Computed values

DFT (PBEsol) run on Al1 Ti2 Zn1(110) (P4/mmm), 5.9 Å film finished: mean density of states in a window of roughly ±0.2 eV centred on EF = 1.350 states/eV per atom
r2SCAN+rVV10 run on N4 Nb1 Ti1 Zr2(11-20) (P-6m2), 4.6 Å film finished: work function = 3.78 eV
hybrid DFT (HSE06) run on Co3Si (I4/mmm), (100) surface, 5.3 Å film (remark: doubtful) finished: work function = 4.24 eV
PET-OMat-S (machine-learned potential) run on Au1 Ba2 Mg1 (R3m) (remark: without LO-TO splitting) finished: highest phonon wavenumber at q = 0 (without LO–TO splitting) = 226 cm^-1
hybrid DFT (HSE06) run on cubic perovskite rubidium calcium hydride, Y_Ca defect, 7.14% Y finished: theoretical maximum bandgap in the neighbourhood of the Fermi energy = 3.839 eV, maximum spin magnetic moment on a single atom = 0.160 Bohr magnetons
DFT (PBEsol) run on La1 N1 Rh2 Si2 (I4/mmm), P_N defect, 1 in 5 finished: mean density of states in a window of roughly ±0.4 eV centred on EF = 0.399 states/eV per atom
DFT (r2SCAN) run on Cu2 La1 O4 S2 Sb2 (I4/mmm), V_Sb (q = 0) defect, 44-atom cell finished: mean density of states in a window of roughly ±0.4 eV centred on EF = 0.386 states/eV per atom
hybrid DFT (HSE06) run on CaPt4Ag (F-43m), neutral H interstitial, 24-atom cell, from the pure elements (remark: doubtful: it includes the strain energy of another functional's geometry) finished: energy of formation = 0.29 eV
WC run on B3 P2 Sb1 (P3m1), Te_P defect (site 4 of 4), 1 in 16 (remark: doubtful: it includes the strain energy of another functional's geometry) finished: energy of substitution = 2.69 eV
r2SCAN+SOC run on C40 niobium disilicide(11-20), 8.7 Å film finished: work function = 4.16 eV [experiment: NbSi2 (P6222): work function 4.2 eV]
DFT (r2SCAN) run on Cd4 Hg1 S2 Se3(11-20) (R3m), 6.4 Å film finished: theoretical smallest direct gap = 1.700 eV
DFT (r2SCAN) run on Ti2Mo3Si3 (C2/c), Hf substituting for Ti, 1 in 8 finished: lattice parameter along the a axis = 10.94 Å, lattice parameter b = 9.699 Å, unit cell dimension c = 4.952 Å, average distance from the impurity site to the 15 nearest atoms = 2.927 Å, ΔV/V (per-atom volumes) = 1.019 %
vdW-DF-C09 run on Hf3AuN (Pm-3m) finished: average volume per atom = 16.6 Å3/atom
DFT-LDA run on C2 Co1 Sc1(100) (P4/nmm), 8.3 Å film finished: work function = 3.83 eV
DFT (PBEsol) run on Hf6 O1 (P-31m), H_i (q = 0) defect, 28-atom cell finished: mean density of states in a window of roughly ±0.4 eV centred on EF = 0.633 states/eV per atom
hybrid DFT (HSE06) run on beta-distrontium silicate, Re_Sr defect (17-fold site), 1 in 16 finished: lattice parameter along the a axis = 5.682 Å, lattice parameter b = 7.085 Å, unit cell dimension c = 11.11 Å, average distance from the dopant site to its nearest neighbor = 2.071 Å, ΔV/V (per-atom volumes) = 0.849 %